Task: estimate the SevenNet-l3i5+D3(BJ) (machine-learned potential) result for LaNaCs$_{2}$Br$_{2}$Cl$_{4}$ (I4/mmm, #139) (remark: doubtful: the cell and its end members may not have kept one structure).
Answer: mixing enthalpy with respect to I4/mmm Cs$_{2}$NaLaCl$_{6}$ and I4/mmm Cs$_{2}$NaLaBr$_{6}$ 2.212 meV/atom

Task: estimate the SevenNet-l3i5+D3(BJ) (machine-learned potential) result for Cs2NaLaBr5Cl (I4mm) (remark: doubtful: the cell and its end members may not have kept one structure).
Answer: mixing enthalpy with respect to I4/mmm Cs$_{2}$NaLaCl$_{6}$ and I4/mmm Cs$_{2}$NaLaBr$_{6}$ 0.181 meV/atom